[harmonic transition-state theory on RPBE//rev-vdW-DF2] Ir(CH2CHCH2)3* dissociation to Ir(CH2CHCH2)2(CH2CHCH)* + H* on CH2CHCH2/Ir(111) with 1.9 CH2CHCH2 species/nm², lateral cell area: 1.61 nm² (remark: any barrier to entering the layer is left out; may be too fast, as any rise to the separated fragments isn't counted): log10 γ (reaction probability per gas-phase collision with the surface, no blocking by the layer, 300 °C) = -16.8
[harmonic transition-state theory on RPBE//rev-vdW-DF2] the reaction Co(acac)2* → Co(CH3C(O)CHC(CH2)O)(acac)* + H* on Si-terminated CoSi2(111) precovered with 2.7 N(CH3)2 per nm², 1.49 nm² cell, acac: acetylacetonate (remark: may be too fast, as any rise to the separated fragments isn't counted): log10 γ (reaction probability per gas-phase collision with the surface, no blocking by the layer, 300 °C) = -26.3